{"formula": "Nb3Au", "sg": "P4/mmm", "case": "Cd dopant on an Au site, 1/8 substitution", "xc": "r²SCAN", "substitution energy [eV]": 0.78}
{"formula": "Cs2AuBr7", "sg": "I4/mmm", "xc": "GGA-PBEsol", "elastic constant C33 [GPa]": 34.84, "elastic constant C44 [GPa]": 2.35, "VRH Poisson's ratio": 0.323}
{"formula": "uranium(VI) oxide", "sg": "P2_12_12_1", "case": "(100) surface, 13.0 Å slab", "xc": "HISS", "conduction band minimum below the vacuum level [eV]": 3.90}
{"formula": "CrMo3Fe2", "sg": "Amm2", "xc": "SCAN+rVV10", "remark": "doubtful", "magnetization M [μB per atom]": 0.66}